Formula	Space group	Case	Theory	Workfunction [eV]
CaPtGa	P-6m2	(11-20) surface, 6.4 Å film	HISS	3.57
PdNiGeSi	Pmn21	(100) facet, 10.0 Å thick film	PBEsol	4.67
zircon-type EuCrO4	-	(100) facet, 3.6 Å thick film	PBEsol	4.35
Fe6SiGe2	P-62m	(10-10) facet, 16.7 Å thick film	HSE06	4.52